DFT results

[r2SCAN meta-GGA] hexagonal SmNiIn (P-62m): ρ × λ (worst axis) = 20.9 ×10⁻¹⁶ Ω m²
[r2SCAN+rVV10] Sr8As5P (I-4): density of states at the Fermi energy = 0.88 per eV per atom
[r2SCAN+rVV10] orthorhombic Tl2InSn2Cl7 (Imm2), recoil-free γ-ray resonance absorption by tin-119: δIS (Sn, rel. to CaSnO3 or SnO2) = 3.79 mm/s, Sn quadrupole splitting = 1.15 mm/s, principal component of the electric field gradient at the tin site = -13.7 ×10²¹ V/m², quadrupole asymmetry parameter for tin = 0.26
[r2SCAN meta-GGA] orthorhombic CaMg5Ag6 (Immm): volume = 19.2 Å³/atom